First-principles data

Compound; Symmetry; Functional; Mean atomic volume [Å³/atom]
BNiTa; Cmcm, #63; DFT-PBEsol; 10.9